Simulation summary

We ran r2SCAN on Ba$_3$MoTc$_2$O$_9$ (P6$_3$/mmc, hexagonal) and found that its highest magnetic moment on any atom is 1.32 Bohr magnetons, its μ_0M_s is 0.00 T and its abs(P(E$_F$)) is 0.00 %. When GdNbSiN$_4$ (Pnma, orthorhombic) is calculated with r2SCAN, the volume is 13 Å³/atom. We ran r²SCAN+U on LiNi$_2$Ga$_3$O$_7$ (C2/m, monoclinic) and found that its volume is 11 Å³/atom. When Sr$_2$LuMn$_2$FeO$_9$ (P2$_1$/c, monoclinic) is calculated with r²SCAN+U, the heat of formation is -2.6 eV atom⁻¹. We ran r2SCAN on the K$_4$CdAsP (11$\bar{2}$0) surface (R3m, rhombohedral) and found that its E$_{surf}$ is 0.3 J/m². When LiBe$_2$AlP$_2$Se (P6$_3$, hexagonal) is calculated with r2SCAN, the bulk modulus is 79 GPa. We ran r2SCAN on Nb$_3$Fe$_8$Zn (P3m1, trigonal) and found that its highest magnetic moment on any atom is 3.19 Bohr magnetons, its μ_0M_s is 0.00 T, its abs(P(E$_F$)) is 0.00 % and its energy advantage of parallel spin alignment over the best alternative arrangement is -43 meV per magnetic atom. When NiTiB$_6$N$_6$F$_6$ (P$\bar{3}$, trigonal) is calculated with r²SCAN+rVV10, the density is 3.01 g/cm³, the formation energy with respect to competing phases is 21 meV/atom, the cohesive energy is 6.18 eV atom⁻¹ and the total density of states (TDOS) at E$_F$ is 0.00 per eV per atom.